Calculated properties

Within r²SCAN, CoNi2Ir (space group Pmm2) is found to have an interband ε2 (3 eV) of 16 and an interband ε2 (5 eV) of 5.4.
Tl5Te3 (space group I4/mcm) was studied in r2SCAN+rVV10, where its interband ε2 (0.5 eV) equals 12, its interband ε2 (0.75 eV) equals 9.1, its interband ε2 (1 eV) equals 11, its interband ε2 (1.25 eV) equals 13, its interband ε2 (1.5 eV) equals 8.3 and its interband ε2 (2 eV) equals 17.
Ti3Au4Al (space group I4/mmm) was studied in r²SCAN, where its interband ε2 (0.5 eV) equals 47, its interband ε2 (0.75 eV) equals 31, its interband ε2 (1 eV) equals 32, its interband ε2 (1.25 eV) equals 30, its interband ε2 (1.5 eV) equals 26 and its interband ε2 (2 eV) equals 16.
WNi5Zn4 (space group P4/mmm) was studied in r²SCAN, where its interband ε2 (3 eV) equals 10 and its interband ε2 (5 eV) equals 9.9.
V2AlC (vanadium aluminium carbide) (space group R3m) was studied in r²SCAN, where its interband ε2 (3 eV) equals 16 and its interband ε2 (5 eV) equals 14.
SrCaAl (space group Cmcm) was studied in r²SCAN, where its interband ε2 (3 eV) equals 3.8 and its interband ε2 (5 eV) equals 3.4.
Within r²SCAN, Ca3Y3MgS8 (space group R-3m) is found to have an interband ε2 (3 eV) of 0.26 and an interband ε2 (5 eV) of 5.0.
La4PdN (space group C2/c) was studied in r²SCAN, where its interband ε2 (0.5 eV) equals 74, its interband ε2 (0.75 eV) equals 51, its interband ε2 (1 eV) equals 35, its interband ε2 (1.25 eV) equals 28, its interband ε2 (1.5 eV) equals 21 and its interband ε2 (2 eV) equals 13.
HfNbSb (space group Pmmn) was studied in r²SCAN, where its interband ε2 (3 eV) equals 16 and its interband ε2 (5 eV) equals 10.
Sc5Rh4Pt (space group P4/mmm) was studied in r²SCAN, where its interband ε2 (3 eV) equals 5.9 and its interband ε2 (5 eV) equals 13.
Sc4O3N (space group Pm-3m) was studied in r²SCAN, where its interband ε2 (3 eV) equals 0.56 and its interband ε2 (5 eV) equals 1.5.
Th2Re2Si2C (space group C2/m) was studied in r²SCAN, where its interband ε2 (0.5 eV) equals 22, its interband ε2 (0.75 eV) equals 17, its interband ε2 (1 eV) equals 27, its interband ε2 (1.25 eV) equals 25, its interband ε2 (1.5 eV) equals 24 and its interband ε2 (2 eV) equals 19.